DFT results

When 2H-phase MoS₂ (P63/mmc) with 2.08% As-for-S substitution (dopant concentration 7.7×10²⁰ cm⁻³) (bulk layered crystal, periodic array of neutral dopants, at the undoped r2SCAN+rVV10 lattice, site symmetry 3m) is calculated with r²SCAN+rVV10 (remark: not checked against measurements), the mean nearest-neighbor distance of As is 2.537 Å, the displacement of As from the lattice site is 0.19 Å and the mean nearest-neighbor distance of the replaced atom in the undoped host is 2.405 Å.